DFT results

When orthorhombic Zr₆N₂O (space group Pnnm, orthorhombic) is calculated with r2SCAN, the volume is 16.1 A^3/atom.